First-principles data

When gaseous NI3 (name: nitrogen triiodide) is calculated with ωB97M-V without VV10//ωB97X-D3(BJ) (remark: not checked against measurements), the isotropic static electronic polarizability is 16.8 Å³.

When the point defect B_i in diamond cubic silicon in Fd-3m, no. 227 (total magnetic moment 1 μB for q = 0 and 0 μB for q = -1) is calculated with HSE06 (remark: one charge is never the lowest (negative U); such barriers missed their lab check, and real ones can be far lower), the nonradiative electron capture barrier in the Marcus approximation, charge state 0 before capture is 0.01 eV and the Marcus barrier for hole capture in charge state -1 is 0.30 eV.

When a free-standing (111) slab, 1.91 nm thick, of Au (gold) in Fm-3m, no. 225 (decomposed using atomic-sphere projections, conduction along [10-1] at 300 K, film of 8 atomic planes) is calculated with r2SCAN, the ballistic conductance projected onto layer 1 from the top, normalized to the total is 13.3 %, the ballistic conductance projected onto layer 2 from the top, normalized to the total is 12.1 %, the ballistic conductance projected onto layer 3 from the top, normalized to the total is 12.3 % and the ballistic conductance projected onto layer 4 from the top, normalized to the total is 12.3 %.

We ran HSE06 on near-interfacial O_i defect in an a-Al2O3/a-InGaZn4O7 stack (0.3 Å into the amorphous Al2O3 from interface 2, bonded to 1 Al + 1 O at charge 0, bonded to 2 Al + 1 Ga at charge -2) (remark: one site in one model; a metastable level; not converged with the cell's size; this method missed its lab check) and found that its vertical charge transition level above the VBM of amorphous InGaZn4O7 (charge -1 → -2) is 3.23 eV, its Franck-Condon shift in the final state of the -1 → -2 charge transition is 1.78 eV and its ΔQ between the relaxed geometries of charge states -1 and -2 is 3.7 amu^½ Å.

When the reaction [C2H5S]* + Hf(NMe2)4 → NMe2* + [C2H5S]Hf(NMe2)3 (Hf(NMe2)4 = tetrakis(dimethylamido)hafnium) at a full inhibitor layer of ethanethiol (bound by EtSH → C2H5S* + ½ H2; 6.1 per nm²) on clean Cu(111) (1.48 nm² surface unit cell, gas-phase pressure of 10 Pa) is calculated with transition-state theory on rev-vdW-DF2//r2SCAN+rVV10 (remark: not checked against measurements; a higher saddle may lie on the way; a surface atom is drawn up, over an unknown barrier; an inhibitor lifts off the surface, over an unknown barrier; from a constrained structure, not a true saddle; includes a rearrangement of the surface; the top may be a constrained point on the way into the layer; with estimated vibrations), the log10 of net reaction events per site per second at 150 °C, disregarding competing reactions is -33.5, the log10 of net reaction events per site per second at 250 °C, disregarding competing reactions is -28.1 and the log10 of net reaction events per site per second at 350 °C, disregarding competing reactions is -24.5.

When the metal atom (of those within 4 Å) whose 1s level changes most at an O vacancy (charge +2) in a-In-Ga-O (cation ratio In:Ga = 1:2) is calculated with HSE06 ΔSCF on r2SCAN geometries (remark: not checked against measurements; a learned potential made the glass; without the cell's charged background, about 0.2 eV higher per unit of positive charge; some sites include a lasting rearrangement of the glass), the mean Ga 2p core-level binding-energy shift over 6 Ga sites (relative to the Ga mean in the defect-free film) is 0.43 eV, the Ga 2p BE shift vs. the defect-free film's Ga mean (lowest of 6 Ga sites) is -0.42 eV and the Eb(Ga 2p, highest of 6 Ga sites) − Eb(Ga 2p, defect-free film mean) is 1.20 eV.

We ran ωB97M-V//ωB97X-D3(BJ) on the gas-phase dissociative ionization e⁻ + SnF(OH)3 → SnF(OH)2⁺ + OH + 2 e⁻ (remark: not checked against measurements) and found that its thermodynamic energy threshold E_thr at 0 K is 12.38 eV.

We ran r2SCAN+rVV10 on perovskite SrTiO3 with 1 Mg and 1 W both substituting for Ti per 4 formula units (energetically most favorable arrangement found, stress-free cell (P-1)) (remark: not checked against measurements; its symmetry isn't settled) and found that its O contribution to the valence band maximum is 0.96 and its Ti character of the CBM is 0.95.

When the point defect Au_i in m-hafnium oxide (total magnetic moment 0 μB for q = +1 and 1 μB for q = 0) is calculated with r2SCAN (remark: one charge is never the lowest (negative U)), the mass-weighted atomic displacement between the relaxed +1 and 0 charge states is 2.88 amu^½ Å and the maximum atomic displacement between charge states +1 and 0 is 0.22 angstrom.

We ran LC-ωPBE-D3(BJ)/SMD//B3LYP-D4 on the aqueous cleavage of the Si-P bond of SiH2(OH)-PH2 (a cluster model of phosphorus-doped silicon) by F⁻ (3 additional explicit water molecules, 1 M etchant, associative mechanism) (remark: this method missed its lab check) and found that its ΔG of the reactant complex vs. separated reactants (25 °C) is 24.7 kJ mol⁻¹, its relative Gibbs energy of TS1 (Si-F formation, 25 °C, separated reactants taken as zero) is 47.5 kJ mol⁻¹, its ΔG(INT1, adduct) at 25 °C relative to separated reactants is 34.5 kJ mol⁻¹, its ΔG‡(TS2) with respect to the separated reactants for Si–P bond scission at 25 °C is 57.2 kJ mol⁻¹, its free energy of intermediate 2, with the bond cleaved and a new group on the centre, relative to the isolated reactants at 25 °C is 44.8 kJ mol⁻¹ and its Gibbs free energy change at 25 °C from the isolated reactants to the third transition state (transfer of hydrogen) is 43.8 kJ mol⁻¹.

When randomly distributed Si_Hf substitutional defects in HfN (hafnium nitride) in Fm-3m, no. 225 (concentration 6% on the hafnium sublattice, 2.9 per 100 sites overall, frozen ions, orientationally averaged) is calculated with PBEsol + Kubo-Greenwood (remark: not checked against measurements), the ρ_res is 27.9 uOhm cm and the specific residual resistivity of the defects ρ0/c is 9.7 μΩ cm per % of sites.

We ran scalar-relativistic r2SCAN on the N + Ge system (two neutral atoms in free space) (lowest electronic state found, unrestricted calculation) and found that its total spin squared ⟨S²⟩ at an interatomic distance of 0.125 Å is 0.75, its total spin squared ⟨S²⟩ at an interatomic distance of 0.15 Å is 0.75, its total spin squared ⟨S²⟩ at an interatomic distance of 0.2 Å is 0.75, its total spin squared ⟨S²⟩ at an interatomic distance of 0.25 Å is 0.75, its total spin squared ⟨S²⟩ at an interatomic distance of 0.3 Å is 0.75 and its total spin squared ⟨S²⟩ at an interatomic distance of 0.35 Å is 0.75.

When a Co atom (in C10H10Co2O4; bonded to 4 C and H, and to 2 Rh of the surface) of reacted dicobalt hexacarbonyl tert-butylacetylene (split into C10H10Co2O4 (on Rh) and 2 × CO (on Rh)) on clean Rh(111) (coverage = 1.01/nm2) is calculated with r2SCAN+rVV10 (remark: other products may be lower), the shortest Co–C bond is 1.73 angstrom, the maximum bond distance r_max(Co–C) is 2.09 angstrom, the bonded Co–H distance is 1.76 angstrom, the min. Co-Rh bond length (to surface) is 2.56 angstrom, the longest Co–Rh bond length to the surface is 2.61 angstrom and the Δz above the uppermost heavy atom of the adsorbate-free surface is 2.2 angstrom.

We ran HSE06 on the point defect C_Al in wurtzite aluminum nitride (charge +2, spin 1/2, about Cs symmetry, nucleus: Al with 4 N at 1.88 to 1.90 Å, 3.37 Å from the atom with the most spin) and found that its ²⁷Al CQ is 1.81 MHz, its η_EFG is 0.09 and its spin-up minus spin-down electron count in the atom's Voronoi cell is -0.001 electrons.

We ran r2SCAN with semicore states on an O atom (bonded to 2 Ga and 2 Zn at 1.86 to 2.22 Å) in amorphous Ga-Zn oxide (Ga:Zn = 1:1) (defect-free, quenched sample 2) (remark: such values missed their lab check; a learned potential made the glass) and found that its NQCC C_Q for ¹⁷O is -3.40 MHz.

When the gas-phase ion-pair formation e⁻ + SiMe3(dmae) → SiMe3⁻ + dmae⁺ (rearranged) + e⁻ (dmae: 2-dimethylaminoethoxo) is calculated with ωB97M-V//ωB97X-D3(BJ) (remark: not checked against measurements), the thermodynamic energy threshold E_thr at 0 K is 9.02 eV.